| Compound | Symmetry | System | Theory | Remark | Intrinsic resistivity at 300 K [uOhm cm] |
|---|---|---|---|---|---|
| Ti2MoGeSi5 | C2 | - | r²SCAN | - | 18.0 |
| trigonal Ga3NAs2 | P3m1, #156 | - | GGA-PBEsol | doubtful | 90.9 |
| WC-type molybdenum phosphide | - | +1% biaxial strain in the (0001) plane | r²SCAN | - | 11.7 |
| tetragonal Pd2PtMg3 | P4/mmm, #123 | - | GGA-PBEsol | - | 3.0 |
| tetragonal ZrHfGe2As2 | P4mm, #99 | - | GGA-PBEsol | - | 18.4 |
| hexagonal Cu5Ta | P-62m, #189 | - | r²SCAN | - | 13.4 |
| Ti5W4 | P-3m1 | on the lattice of V5W4 | r²SCAN | - | 63.1 |
| tetragonal Ga3AuSr | I4mm, #107 | on the lattice of SrNiGa3 | GGA-PBEsol | - | 14.2 |